PBEsol on r2SCAN geometries gives vacancy-mediated migration of Ir in tetragonal Al₃Ru₂ [I4/mmm, no. 139] (substituting for Ru, as a complex with a vacant Ru site) (remark: not checked against measurements) a binding energy of the solute–vacancy pair (positive values mean binding) of 0.07 eV.
optB86b-vdW on r2SCAN geometries predicts that vacancy-mediated migration of Pt in trigonal Al₃Ni₂ [P3̄m1, no. 164] (substituting for Ni, as a complex with a vacant Ni site) (remark: not checked against measurements) has a binding energy of the solute–vacancy pair (positive values mean binding) of 0.09 eV.